Simulation summary

At the r²SCAN level, argutite (germanium(IV) oxide) (initial structure: rutile) (remark: doubtful: it includes the strain energy of another functional's geometry) shows a ΔE (vs. Pbcn phase) of -36.29 meV/atom.